{"compound": "Co4Fe2CGe2", "system": "film with its surfaces parallel to the (101) planes, ~12 Å slab cut parallel to {111} of the cubic parent structure, with Ir occupying the outermost Co sites", "method": "HSE", "density of states within about 0.2 eV of the Fermi level [states/eV per atom]": 0.146, "spin polarisation near the Fermi level [%]": 80.94, "largest spin moment on one atom [μB]": 2.933}
{"compound": "Mo2GaB", "space_group": "P63/mmc", "system": "(11-20) surface, 6.2 Å film", "method": "GGA-PBEsol", "density of states within about 0.2 eV of the Fermi level [states/eV per atom]": 0.833}
{"compound": "RhIrTi4 (101)", "space_group": "P4/mmm", "system": "film thickness 8.7 Å", "method": "SG4", "density of states within about 0.2 eV of the Fermi level [states/eV per atom]": 0.904}
{"compound": "Sc3GaO", "system": "(110) film, about 13 Å thick (on the ordered crystal's own axes)", "method": "BEEF-vdW", "density of states within about 0.2 eV of the Fermi level [states/eV per atom]": 0.882}